Simulation summary

B8C4TeSe3, sheet
functional: GGA-PBEsol
average distance from each atom to its closest neighbor: 1.751 angstrom
distance between the outermost atomic planes: 3.425 angstrom
unit-cell edge length a: 5.881 angstrom
average bond length from Te to its 3 closest atoms: 2.374 angstrom
average bond length from Se to its 3 closest atoms: 1.990 angstrom